V₄AuAlC₂ in P6̄m2, neutral C vacancy (Vac_C), supercell size: 32 atoms by DFT-PBEsol → density of states within about 0.4 eV of the Fermi level 0.664 states/eV per atom
Y₂Rh₃Ge in R3̄m, Ga-on-Ge substitution (GaGe), 1 in every 4 substituted by BEEF-vdW → density of states within about 0.4 eV of the Fermi level 0.540 states/eV per atom
Mg2Rh3Si in Cmmm by DFT-PBEsol → density of states within about 0.4 eV of the Fermi level 0.236 states/eV per atom, shear modulus (Hill average) 88.38 GPa, Young's modulus (Hill average) 224.1 GPa, Poisson's ratio (Hill average) 0.268, longitudinal speed of sound in a polycrystal 5.980 km/s, transverse speed of sound in a polycrystal 3.367 km/s
NbMoN₂ in P6₃/mmc, F-on-N substitution (FN), F doping level: 25% by DFT-HSE06 → density of states within about 0.4 eV of the Fermi level 0.261 states/eV per atom
CuRh₂Sn₂ in Pmma, neutral Sn self-interstitial (Snᵢ), supercell size: 30 atoms by DFT-HSE06 → density of states within about 0.4 eV of the Fermi level 0.309 states/eV per atom
Zr₅Sn₃N in P6₃/mcm, neutral Zr vacancy (VZr) (8-fold site), supercell size: 36 atoms by r2SCAN+SOC → density of states within about 0.4 eV of the Fermi level 0.545 states/eV per atom
B20 PtAl in P213 by DFT-r2SCAN → density of states within about 0.4 eV of the Fermi level 0.224 states/eV per atom
Nb₂Cr₃Si in P6₃/mmc, neutral Cr-on-Nb antisite defect (CrNb), supercell size: 36 atoms by DFT (LDA) → density of states within about 0.4 eV of the Fermi level 0.707 states/eV per atom
tetragonal Pt₂Si, Sn-on-Pt substitution (SnPt), 1 in every 16 substituted by HISS → density of states within about 0.4 eV of the Fermi level 0.247 states/eV per atom
ZrCo₄Au in F4̄3m, neutral Zr vacancy (VZr), supercell size: 24 atoms by HSE12 → density of states within about 0.4 eV of the Fermi level 0.304 states/eV per atom, spin polarisation near the Fermi level -6.15 %, net spin moment of the cell 30.76 μB, largest spin moment on one atom 2.141 μB
Zr₅NiSb₃ in P6₃/mcm, Co-on-Ni substitution (CoNi), 1 in every 4 substituted by DFT-HSE06 (remark: doubtful: the cells may be in different spin or electronic states, so their differences needn't come from the stated change) → density of states within about 0.4 eV of the Fermi level 0.484 states/eV per atom
Fe5Co3B4 in Cm by DFT-PBEsol → density of states within about 0.4 eV of the Fermi level 0.838 states/eV per atom, spin polarisation near the Fermi level -22.16 %, largest spin moment on one atom 1.985 μB
TiNb₂Mo₃ in P4/mmm, Hf-on-Nb substitution (HfNb), 1 in every 8 substituted by HSE12 → density of states within about 0.4 eV of the Fermi level 0.912 states/eV per atom
WPtNi₂ in I4̄m2 by DFT-HSE06 → density of states within about 0.4 eV of the Fermi level 0.457 states/eV per atom
Pt9Sn2Bi in P4/mmm, neutral Bi-on-Pt antisite (site 4 of 4), 24-atom cell by HISS → density of states within about 0.4 eV of the Fermi level 0.386 states/eV per atom
NbTi₂Si₂C₅ in P3m1, B-on-C substitution (BC) (next to 3 Si and 1 Ti), 1 in every 15 substituted by DFT-r2SCAN → density of states within about 0.4 eV of the Fermi level 0.267 states/eV per atom